formula  symmetry  functional  result
Pb₂CGe  I-42d, #122  HSE06 hybrid DFT  calculated band-gap energy 0.00 eV
Mg₄SeTe₃  I-42m, #121  r2SCAN meta-GGA  low-frequency dielectric constant 7.2